Calculated properties

At the DD-RSH-CAM level, the point defect Cl_{P} in 3C-gallium phosphide shows a trap level E_t − E_v (2+/0) of 1.56 eV and a trap depth E_c − E_t (2+/0) of 0.76 eV.
At the r²SCAN level, the Σ31 (651)[-111] symmetric tilt grain boundary in bcc Mo (remark: this method missed its lab check) shows a grain boundary formation energy of 1.801 J/m2 and a ΔV/A of 0.21 Å.